Computed values

DFT-PBEsol predicts that the band of the rock of CH3 bonded to C (mixed with the N-C stretch of CH2 bonded to C and N; the 2nd highest in wavenumber of 3 such; 3 modes per cell) at the reacting site after the step O-H* + Hf(NEtMe)4 → O-Hf(NEtMe)3* + HNEtMe on Si(100)-(2×1) surface made up of H–Si–Si–OH dimers with all OH groups on one side of the row (supercell cross-section 1.2 nm²) (remark: not checked against measurements; the product may have lower forms) has an infrared band strength per cell for out-of-plane polarisation of 30 km/mol. r²SCAN+rVV10 predicts that the band of the bend of OH bonded to Si (mixed with the motion of the slab's own bonds; the lower in wavenumber of 2 such; one mode per cell) at the reacting site before the step O-H* + O-MoCl4* → (O)2MoCl3* + HCl (earlier: MoCl5 binds at O-H and loses Cl as HCl) on amorphous SiO2 with 4.1 OH per nm² (1.5 nm² cell) (remark: not checked against measurements; one small patch, and a learned potential made the glass; less sure, as it couples to atoms that were held) has an infrared band strength per cell for out-of-plane polarisation of 1.1 km/mol.